Task: estimate the r2SCAN result for a magnesium–yttrium defect pair (Mg_Hf–Y_Hf) in hafnium zirconate (space group Pc, monoclinic) (polar orthorhombic, layer-by-layer Hf/Zr ordering on (001), defect charge -1) (remark: such values missed their lab check, which had only other elements).
Answer: initial-state shift in Zr 3d core-electron binding energy (ΔCEBE) from its perfect-crystal value, for a single atom 3.0 Å from the defect center -0.40 eV